DFT results

When hole carriers in monoclinic LiHSO4 in P21/c is calculated with HSE06+SOC (remark: The holes are so heavy that they may hop rather than move in bands, which the calculation assumes), the Seebeck coefficient S at T = 900 K and doping concentration 1e+18 cm⁻³ is 895 μV K⁻¹, the Seebeck coefficient S at T = 900 K and doping concentration 1e+19 cm⁻³ is 697 μV K⁻¹, the Seebeck coefficient S at T = 900 K and doping concentration 1e+20 cm⁻³ is 499 μV K⁻¹ and the Seebeck coefficient S at T = 900 K and doping concentration 1e+21 cm⁻³ is 300 μV K⁻¹.
When tetragonal Al3Ru4Zr in P4/mmm is calculated with r2SCAN meta-GGA, the ρa(300 K) is 15 micro-ohm cm and the c-axis resistivity at room temperature is 15 micro-ohm cm.